Simulation summary

When (1-ethyl-1,4-cyclohexadiene)(ethylbenzene)ruthenium adsorbed on amorphous SiO2 with 4.1×10¹⁴ OH/cm² (1.45 nm² cell) is calculated with transition-state theory on HSE06-D3(BJ)//r2SCAN+rVV10 (remark: not checked against measurements; one patch of a glass that a learned potential made; the reference surface relaxed to a lower form; the slab has a lower form), the Arrhenius parameter E_a of molecular desorption at 250 °C is 1.20 eV, the lg(k_des/s⁻¹), molecular desorption, T = 150 °C is 4.4, the lg(k_des/s⁻¹), molecular desorption, T = 250 °C is 7.1, the lg(k_des/s⁻¹), molecular desorption, T = 350 °C is 9.0 and the lg(k_des/s⁻¹), molecular desorption, T = 450 °C is 10.3.

We ran transition-state theory on ωB97M-V//r2SCAN+rVV10 on Mo(CO)6 adsorbed on a full inhibitor layer of (dimethylamino)trimethylsilane (bound by SiMe3(NMe2) + H* → SiC3H9* + C2H7N; 2.7 per nm²), less one molecule per cell, on amorphous Al2O3 with 7.2×10¹⁴ OH/cm² (1.11 nm² cell) (remark: not checked against measurements; one patch of a glass that a learned potential made; the slab has a lower form; with estimated vibrations) and found that its Arrhenius parameter E_a of molecular desorption at 250 °C is 0.64 eV, its lg(k_des/s⁻¹), molecular desorption, T = 150 °C is 8.8, its lg(k_des/s⁻¹), molecular desorption, T = 250 °C is 10.3 and its lg(k_des/s⁻¹), molecular desorption, T = 350 °C is 11.2.

When (cyclopentadienyl)tris(dimethylamido)hafnium adsorbed on a full inhibitor layer of butanoic acid (bound by nPrCOOH → C4H7O* + O* + ½ H2; 4.0 per nm²), less one molecule per cell, on bare W(110) (1.48 nm² cell) is calculated with transition-state theory on optB88-vdW//r2SCAN+rVV10 (remark: not checked against measurements; with estimated vibrations), the Arrhenius parameter E_a of molecular desorption at 250 °C is 1.65 eV, the lg(k_des/s⁻¹), molecular desorption, T = 150 °C is 4.3, the lg(k_des/s⁻¹), molecular desorption, T = 250 °C is 8.1 and the lg(k_des/s⁻¹), molecular desorption, T = 350 °C is 10.6.

We ran transition-state theory on rev-vdW-DF2//r2SCAN+rVV10 on bis(ethylcyclopentadienyl)ruthenium adsorbed on a full inhibitor layer of iodoethane (bound by EtI → C2H4* + I* + ½ H2; 2.5 per nm²) on Ru(0001) (clean surface) (1.57 nm² cell) (remark: not checked against measurements; with estimated vibrations) and found that its Arrhenius parameter E_a of molecular desorption at 250 °C is 0.69 eV, its lg(k_des/s⁻¹), molecular desorption, T = 150 °C is 10.0, its lg(k_des/s⁻¹), molecular desorption, T = 250 °C is 11.6 and its lg(k_des/s⁻¹), molecular desorption, T = 350 °C is 12.7.

When bis(ethylcyclopentadienyl)ruthenium adsorbed on a full inhibitor layer of benzotriazole (bound by benzotriazole + NH2* → C6H4N3* + NH3; 3.4 per nm²) on amorphous Si3N4 with 4.3 NH2 and 4.3 NH per 100 Å² of surface (1.16 nm² cell) is calculated with transition-state theory on optB88-vdW//r2SCAN+rVV10 (remark: not checked against measurements; one patch of a glass that a learned potential made; the slab has a lower form; with estimated vibrations), the Arrhenius parameter E_a of molecular desorption at 250 °C is 0.82 eV, the lg(k_des/s⁻¹), molecular desorption, T = 150 °C is 8.4, the lg(k_des/s⁻¹), molecular desorption, T = 250 °C is 10.3 and the lg(k_des/s⁻¹), molecular desorption, T = 350 °C is 11.6.